LiLuTeS [P3m1], temperature: 300, mass of: S, mass: 79.0 / Boltzmann equation in r2SCAN, with S's mass set to 79 / coherence fraction κ_C/(κ_P + κ_C) at room temperature from r2SCAN BTE calculations with one element's mass modified: 0.58 % / r2SCAN BTE 4ph share of heat-carrying phonon scattering at room temperature with mass substitution on one element: 10.7 % / phonon mean free path at 50% cumulative lattice thermal conductivity at room temperature (BTE, r2SCAN, one element's mass changed): 59.6 nm / BTE-calculated LTC along the a axis at room temperature using r2SCAN with one element assigned a different mass: 9.13 W m⁻¹ K⁻¹ / κ_L along b at room temperature (r2SCAN, phonon BTE, modified mass for one element): 9.13 W m⁻¹ K⁻¹ / r²SCAN Boltzmann transport lattice thermal conductivity κ_lat along c at room temperature with an artificial mass for one element: 4.41 W m⁻¹ K⁻¹
Ga4SnAs2Se [I-42m], temperature: 300, mass of: As, mass: 121.8 / Boltzmann equation in r2SCAN+rVV10, with As's mass set to 121.8 / coherence fraction κ_C/(κ_P + κ_C) at room temperature from r2SCAN BTE calculations with one element's mass modified: 0.82 % / r2SCAN BTE 4ph share of heat-carrying phonon scattering at room temperature with mass substitution on one element: 10.2 % / phonon mean free path at 50% cumulative lattice thermal conductivity at room temperature (BTE, r2SCAN, one element's mass changed): 122.7 nm / BTE-calculated LTC along the a axis at room temperature using r2SCAN with one element assigned a different mass: 14.09 W m⁻¹ K⁻¹ / κ_L along b at room temperature (r2SCAN, phonon BTE, modified mass for one element): 14.09 W m⁻¹ K⁻¹ / r²SCAN Boltzmann transport lattice thermal conductivity κ_lat along c at room temperature with an artificial mass for one element: 10.58 W m⁻¹ K⁻¹
AsCdP [#24], temperature: 300, mass of: Cd, mass: 65.4 / Boltzmann equation in r2SCAN, with Cd's mass set to 65.4 / coherence fraction κ_C/(κ_P + κ_C) at room temperature from r2SCAN BTE calculations with one element's mass modified: 1.91 % / r2SCAN BTE 4ph share of heat-carrying phonon scattering at room temperature with mass substitution on one element: 7.8 % / phonon mean free path at 50% cumulative lattice thermal conductivity at room temperature (BTE, r2SCAN, one element's mass changed): 52.6 nm / BTE-calculated LTC along the a axis at room temperature using r2SCAN with one element assigned a different mass: 7.55 W m⁻¹ K⁻¹ / κ_L along b at room temperature (r2SCAN, phonon BTE, modified mass for one element): 3.90 W m⁻¹ K⁻¹ / r²SCAN Boltzmann transport lattice thermal conductivity κ_lat along c at room temperature with an artificial mass for one element: 4.65 W m⁻¹ K⁻¹
Al2F2O4Sn [#62], temperature: 300, mass of: Sn, mass: 72.6 / Boltzmann equation in r2SCAN, with Sn's mass set to 72.6 / coherence fraction κ_C/(κ_P + κ_C) at room temperature from r2SCAN BTE calculations with one element's mass modified: 6.50 % / r2SCAN BTE 4ph share of heat-carrying phonon scattering at room temperature with mass substitution on one element: 3.0 % / phonon mean free path at 50% cumulative lattice thermal conductivity at room temperature (BTE, r2SCAN, one element's mass changed): 44.2 nm / BTE-calculated LTC along the a axis at room temperature using r2SCAN with one element assigned a different mass: 8.93 W m⁻¹ K⁻¹ / κ_L along b at room temperature (r2SCAN, phonon BTE, modified mass for one element): 10.19 W m⁻¹ K⁻¹ / r²SCAN Boltzmann transport lattice thermal conductivity κ_lat along c at room temperature with an artificial mass for one element: 8.89 W m⁻¹ K⁻¹
InLuO3 [#73], temperature: 300, mass of: In, mass: 27.0 / Boltzmann equation in r2SCAN, with In's mass set to 27 / coherence fraction κ_C/(κ_P + κ_C) at room temperature from r2SCAN BTE calculations with one element's mass modified: 6.76 % / r2SCAN BTE 4ph share of heat-carrying phonon scattering at room temperature with mass substitution on one element: 2.4 % / phonon mean free path at 50% cumulative lattice thermal conductivity at room temperature (BTE, r2SCAN, one element's mass changed): 105.8 nm / BTE-calculated LTC along the a axis at room temperature using r2SCAN with one element assigned a different mass: 11.21 W m⁻¹ K⁻¹ / κ_L along b at room temperature (r2SCAN, phonon BTE, modified mass for one element): 11.06 W m⁻¹ K⁻¹ / r²SCAN Boltzmann transport lattice thermal conductivity κ_lat along c at room temperature with an artificial mass for one element: 8.70 W m⁻¹ K⁻¹
Sr3Ga2P4 [C2/c], temperature: 300, mass of: Sr, mass: 40.1 / Boltzmann equation in r2SCAN, with Sr's mass set to 40.1 / coherence fraction κ_C/(κ_P + κ_C) at room temperature from r2SCAN BTE calculations with one element's mass modified: 8.77 % / r2SCAN BTE 4ph share of heat-carrying phonon scattering at room temperature with mass substitution on one element: 6.9 % / phonon mean free path at 50% cumulative lattice thermal conductivity at room temperature (BTE, r2SCAN, one element's mass changed): 40.9 nm / BTE-calculated LTC along the a axis at room temperature using r2SCAN with one element assigned a different mass: 2.71 W m⁻¹ K⁻¹ / κ_L along b at room temperature (r2SCAN, phonon BTE, modified mass for one element): 3.04 W m⁻¹ K⁻¹ / r²SCAN Boltzmann transport lattice thermal conductivity κ_lat along c at room temperature with an artificial mass for one element: 2.69 W m⁻¹ K⁻¹
stannite-type Cu2SiTe4Zn, temperature: 300, mass of: Si, mass: 70.0 / Boltzmann equation in r2SCAN, with Si's mass set to 70 / coherence fraction κ_C/(κ_P + κ_C) at room temperature from r2SCAN BTE calculations with one element's mass modified: 1.33 % / r2SCAN BTE 4ph share of heat-carrying phonon scattering at room temperature with mass substitution on one element: 15.4 % / phonon mean free path at 50% cumulative lattice thermal conductivity at room temperature (BTE, r2SCAN, one element's mass changed): 157.7 nm / BTE-calculated LTC along the a axis at room temperature using r2SCAN with one element assigned a different mass: 9.56 W m⁻¹ K⁻¹ / κ_L along b at room temperature (r2SCAN, phonon BTE, modified mass for one element): 9.56 W m⁻¹ K⁻¹ / r²SCAN Boltzmann transport lattice thermal conductivity κ_lat along c at room temperature with an artificial mass for one element: 7.95 W m⁻¹ K⁻¹
ordered CdTe0.2S0.8 [#119], temperature: 300, mass of: Te, mass: 32.1 / Boltzmann equation in r2SCAN, with Te's mass set to 32.1 / coherence fraction κ_C/(κ_P + κ_C) at room temperature from r2SCAN BTE calculations with one element's mass modified: 2.46 % / r2SCAN BTE 4ph share of heat-carrying phonon scattering at room temperature with mass substitution on one element: 33.3 % / phonon mean free path at 50% cumulative lattice thermal conductivity at room temperature (BTE, r2SCAN, one element's mass changed): 76.3 nm / BTE-calculated LTC along the a axis at room temperature using r2SCAN with one element assigned a different mass: 6.69 W m⁻¹ K⁻¹ / κ_L along b at room temperature (r2SCAN, phonon BTE, modified mass for one element): 6.69 W m⁻¹ K⁻¹ / r²SCAN Boltzmann transport lattice thermal conductivity κ_lat along c at room temperature with an artificial mass for one element: 4.77 W m⁻¹ K⁻¹
ordered ZnGeAs0.5P1.5 [#5], temperature: 300, mass of: As, mass: 31.0 / Boltzmann equation in r2SCAN, with As's mass set to 31 / coherence fraction κ_C/(κ_P + κ_C) at room temperature from r2SCAN BTE calculations with one element's mass modified: 0.29 % / r2SCAN BTE 4ph share of heat-carrying phonon scattering at room temperature with mass substitution on one element: 9.1 % / phonon mean free path at 50% cumulative lattice thermal conductivity at room temperature (BTE, r2SCAN, one element's mass changed): 441.7 nm / BTE-calculated LTC along the a axis at room temperature using r2SCAN with one element assigned a different mass: 38.26 W m⁻¹ K⁻¹ / κ_L along b at room temperature (r2SCAN, phonon BTE, modified mass for one element): 34.58 W m⁻¹ K⁻¹ / r²SCAN Boltzmann transport lattice thermal conductivity κ_lat along c at room temperature with an artificial mass for one element: 38.03 W m⁻¹ K⁻¹
chalcopyrite N2NaP, temperature: 300, grain: 20, mass of: Na, mass: 6.9 / Boltzmann equation in r2SCAN, with Na's mass set to 6.9 / coherence fraction κ_C/(κ_P + κ_C) at room temperature from r2SCAN BTE calculations with one element's mass modified: 1.36 % / r2SCAN BTE 4ph share of heat-carrying phonon scattering at room temperature with mass substitution on one element: 7.8 % / phonon mean free path at 50% cumulative lattice thermal conductivity at room temperature (BTE, r2SCAN, one element's mass changed): 70.4 nm / BTE-calculated LTC along the a axis at room temperature using r2SCAN with one element assigned a different mass: 30.59 W m⁻¹ K⁻¹ / κ_L along b at room temperature (r2SCAN, phonon BTE, modified mass for one element): 30.59 W m⁻¹ K⁻¹ / r²SCAN Boltzmann transport lattice thermal conductivity κ_lat along c at room temperature with an artificial mass for one element: 25.95 W m⁻¹ K⁻¹
C4Na2O8Sn [#15], temperature: 300, mass of: Sn, mass: 23.0 / Boltzmann equation in r2SCAN, with Sn's mass set to 23 / coherence fraction κ_C/(κ_P + κ_C) at room temperature from r2SCAN BTE calculations with one element's mass modified: 38.52 % / r2SCAN BTE 4ph share of heat-carrying phonon scattering at room temperature with mass substitution on one element: 22.3 % / phonon mean free path at 50% cumulative lattice thermal conductivity at room temperature (BTE, r2SCAN, one element's mass changed): 6.5 nm / BTE-calculated LTC along the a axis at room temperature using r2SCAN with one element assigned a different mass: 1.21 W m⁻¹ K⁻¹ / κ_L along b at room temperature (r2SCAN, phonon BTE, modified mass for one element): 0.83 W m⁻¹ K⁻¹ / r²SCAN Boltzmann transport lattice thermal conductivity κ_lat along c at room temperature with an artificial mass for one element: 1.17 W m⁻¹ K⁻¹
Be2P4PbSi [#82], temperature: 300, mass of: Pb, mass: 118.7 / Boltzmann equation in r2SCAN, with Pb's mass set to 118.7 / coherence fraction κ_C/(κ_P + κ_C) at room temperature from r2SCAN BTE calculations with one element's mass modified: 0.29 % / r2SCAN BTE 4ph share of heat-carrying phonon scattering at room temperature with mass substitution on one element: 5.6 % / phonon mean free path at 50% cumulative lattice thermal conductivity at room temperature (BTE, r2SCAN, one element's mass changed): 370.3 nm / BTE-calculated LTC along the a axis at room temperature using r2SCAN with one element assigned a different mass: 37.04 W m⁻¹ K⁻¹ / κ_L along b at room temperature (r2SCAN, phonon BTE, modified mass for one element): 37.04 W m⁻¹ K⁻¹ / r²SCAN Boltzmann transport lattice thermal conductivity κ_lat along c at room temperature with an artificial mass for one element: 28.61 W m⁻¹ K⁻¹
RbV3O8 [P21/m], temperature: 300, mass of: Rb, mass: 204.4 / Boltzmann equation in r2SCAN, with Rb's mass set to 204.4 / coherence fraction κ_C/(κ_P + κ_C) at room temperature from r2SCAN BTE calculations with one element's mass modified: 24.00 % / r2SCAN BTE 4ph share of heat-carrying phonon scattering at room temperature with mass substitution on one element: 10.0 % / phonon mean free path at 50% cumulative lattice thermal conductivity at room temperature (BTE, r2SCAN, one element's mass changed): 2.5 nm / BTE-calculated LTC along the a axis at room temperature using r2SCAN with one element assigned a different mass: 1.71 W m⁻¹ K⁻¹ / κ_L along b at room temperature (r2SCAN, phonon BTE, modified mass for one element): 1.56 W m⁻¹ K⁻¹ / r²SCAN Boltzmann transport lattice thermal conductivity κ_lat along c at room temperature with an artificial mass for one element: 0.62 W m⁻¹ K⁻¹
BaO5Ti2 [#5], temperature: 300, mass of: Ba, mass: 226.0 / Boltzmann equation in r2SCAN, with Ba's mass set to 226 / coherence fraction κ_C/(κ_P + κ_C) at room temperature from r2SCAN BTE calculations with one element's mass modified: 25.94 % / r2SCAN BTE 4ph share of heat-carrying phonon scattering at room temperature with mass substitution on one element: 8.2 % / phonon mean free path at 50% cumulative lattice thermal conductivity at room temperature (BTE, r2SCAN, one element's mass changed): 39.4 nm / BTE-calculated LTC along the a axis at room temperature using r2SCAN with one element assigned a different mass: 2.61 W m⁻¹ K⁻¹ / κ_L along b at room temperature (r2SCAN, phonon BTE, modified mass for one element): 3.03 W m⁻¹ K⁻¹ / r²SCAN Boltzmann transport lattice thermal conductivity κ_lat along c at room temperature with an artificial mass for one element: 2.32 W m⁻¹ K⁻¹
CrMgO4 [#63], temperature: 300, mass of: Mg, mass: 65.4 / Boltzmann equation in r2SCAN, with Mg's mass set to 65.4 / coherence fraction κ_C/(κ_P + κ_C) at room temperature from r2SCAN BTE calculations with one element's mass modified: 3.31 % / r2SCAN BTE 4ph share of heat-carrying phonon scattering at room temperature with mass substitution on one element: 6.8 % / phonon mean free path at 50% cumulative lattice thermal conductivity at room temperature (BTE, r2SCAN, one element's mass changed): 32.2 nm / BTE-calculated LTC along the a axis at room temperature using r2SCAN with one element assigned a different mass: 9.81 W m⁻¹ K⁻¹ / κ_L along b at room temperature (r2SCAN, phonon BTE, modified mass for one element): 6.43 W m⁻¹ K⁻¹ / r²SCAN Boltzmann transport lattice thermal conductivity κ_lat along c at room temperature with an artificial mass for one element: 6.49 W m⁻¹ K⁻¹
phenakite (Be2O4Si), temperature: 300, mass of: Si, mass: 128.0 / Boltzmann equation in r2SCAN, with Si's mass set to 128 / coherence fraction κ_C/(κ_P + κ_C) at room temperature from r2SCAN BTE calculations with one element's mass modified: 0.97 % / r2SCAN BTE 4ph share of heat-carrying phonon scattering at room temperature with mass substitution on one element: 1.9 % / phonon mean free path at 50% cumulative lattice thermal conductivity at room temperature (BTE, r2SCAN, one element's mass changed): 378.4 nm / BTE-calculated LTC along the a axis at room temperature using r2SCAN with one element assigned a different mass: 41.18 W m⁻¹ K⁻¹ / κ_L along b at room temperature (r2SCAN, phonon BTE, modified mass for one element): 41.18 W m⁻¹ K⁻¹ / r²SCAN Boltzmann transport lattice thermal conductivity κ_lat along c at room temperature with an artificial mass for one element: 55.92 W m⁻¹ K⁻¹